Formula & Case & Method & Remark & Anion switching displacement relative to the cations (mean) [angstrom] & Path-averaged dynamical charge of the anion [e] \\
\hline
Fe-substituted polar orthorhombic Hf₀.₅Zr₀.₅O₂ with Fe on 18.8% of cation sites and 4.69% of the O sites vacant to compensate it & zero stress, one Hf₁₃Zr₁₃Fe₆O₆₁ SQS supercell, coherent switching, oxygen moving across the cation planes, Pbcm pathway & r²SCAN+rVV10 & an electronic state is unsure & 0.774 & -2.02 \\